Calculations on the recoil ejection of InBr from the surface of rearranged form of amorphous InGaZnO4 with OH, then modified (OH replaced by Br: 6.9 per nm²) (kick along the outward normal to the group InBr as a whole, which has 3 In-O and 2 In-Br bonds to the surface and whose In lies 1.83 Å below the highest atom, 1.16 nm² cell at 0 K) with r2SCAN meta-GGA (remark: a learned potential made the glass) yield a ⟨d(In-O)⟩ to the surface before the kick of 2.19 Å, a ⟨d(In-Br)⟩ to the surface before the kick of 2.92 Å, an In-Br bond length within the group before the kick of 2.48 Å, an initial net Bader charge of the group of 1.20 e, a net atomic charge from Bader analysis of the In atom about to be kicked of 1.70 e and a mean Bader charge on the bonded Br neighbors before the kick of -0.53 e.